Simulation summary

Ag2ZnSiSO3 in #7
functional: MACE-MPA-0+D3(BJ) (machine-learned potential)
bulk modulus: 78 GPa

rutile-type CrO2, neutral Vac_Cr defect, supercell of 24 atoms, under chromium-rich conditions
functional: r2SCAN meta-GGA
defect formation energy: 9.2 eV